DFT results

We ran DFT-HSE06 on Pb7Si2C3 [No. 156] (remark: doubtful: it includes the strain energy of another functional's geometry) and found that its formation energy from the elements is 0.82 eV/atom.

We ran DFT-PBEsol on LiBi [No. 166] and found that its formation energy from the elements is -0.36 eV/atom.

When CuZnP2O7 [No. 12] is calculated with DFT-r2SCAN (remark: not the ground state), the formation energy from the elements is -2.03 eV/atom.

When PbGe3S2Te2 [No. 166] is calculated with DFT-r2SCAN, the formation energy from the elements is -0.18 eV/atom.

When TiCoCu [P4/nmm] is calculated with mBEEF (remark: doubtful: it includes the strain energy of another functional's geometry), the formation energy from the elements is -0.26 eV/atom.

We ran TM on Cr2Te2ClI [No. 25] (remark: doubtful: it includes the strain energy of another functional's geometry) and found that its formation energy from the elements is -0.56 eV/atom.

We ran DFT-HSE06 on CoSi2 (cobalt disilicide) [No. 12] and found that its formation energy from the elements is -0.18 eV/atom. Measurements on CoSi2 (Fm-3m) find a formation enthalpy of -24.6 kcal/mol (298 K).

We ran DFT-PBEsol on GaMnRh2 [No. 123] and found that its formation energy from the elements is -0.47 eV/atom.

We ran DFT-PBEsol on Fe6GaGe [No. 187] and found that its formation energy from the elements is -0.14 eV/atom.

We ran SOGGA11 on TaTi2Si2C5 [No. 156] and found that its formation energy from the elements is -0.20 eV/atom.

When TiCoCu4 [No. 216] is calculated with MACE-MPA-0 (machine-learned potential), the formation energy from the elements is 0.05 eV/atom.

We ran OFR2 on HfIr5In4 [P4/mmm] and found that its formation energy from the elements is -0.33 eV/atom.